Simulation summary

Formula; Case; Theory; Remark; Result
SiH₄/H/Si₀.₅Ge₀.₅(100)-(2×1) with 1 ML H, i.e. one H per surface dimer atom; coverage 0.82 per nm², intact; r2SCAN+rVV10; one random arrangement of the alloy; "shortest nonbonded distance from Si of the adsorbed species to H of the substrate surface 3.01 Å; largest Δr(Si–H) upon adsorption 0.004 Å"
Si(100)-(2×1) with one H on each dimer atom and adsorbed SiH₃Cl; coverage 0.85 per nm², intact; r2SCAN+rVV10; -; "shortest nonbonded distance from Si of the adsorbed species to H of the substrate surface 2.73 Å; largest Δr(Si–H) upon adsorption 0.005 Å; largest Δr(Si–Cl) upon adsorption 0.004 Å"